First-principles data

- monoclinic Hf2Co3Ni4 (C2/m): SevenNet-l3i5 (machine-learned potential) B0 185 GPa
- trigonal MgCdHg2Te4 (P3m1): PET-OMat-S (machine-learned potential) B0 32 GPa
- tetragonal RuGa2 (P4/mmm): DFT (r2SCAN) B0 128 GPa
- tetragonal CuHg2GaS4 (I-42m): DFT (PBEsol) B0 72 GPa
- monoclinic Co3PdNi2 (P2/m): EAM (force field) B0 171 GPa
- tetragonal Bi2OS2 (P4/nmm): rVV10 B0 65 GPa
- Ca3Al3Si2NbO14 (P321): DFT (PBEsol) B0 109 GPa
- Sr2PtAuIn12 (I4/mmm): hybrid DFT (HSE06) B0 51 GPa
- rhombohedral Ca2BiSbO6 (R-3): MACE-MPA-0 (machine-learned potential) B0 120 GPa
- triclinic Mg3Y2CuAu (P1): SevenNet-l3i5 (machine-learned potential) B0 45 GPa
- hexagonal Hf3GeN2 (P63/mmc): MACE-MPA-0 (machine-learned potential) B0 194 GPa
- cubic Zr3Ir (Pm-3n), on the lattice of Nb3Ir: DFT (PBEsol) B0 258 GPa
- rhombohedral ZnAs2Te (R3m): PBEsol+D3 B0 58 GPa
- monoclinic HfTi2Zn2Al2 (C2/m): SevenNet-0 (machine-learned potential) B0 103 GPa
- monoclinic Ag3AuCd2Ge2S4Se4 (C2): PET-MAD-S 1.6 (machine-learned potential) B0 43 GPa
- tetragonal NbCo4Ag5 (P4/mmm): PET-OMat-S (machine-learned potential) B0 126 GPa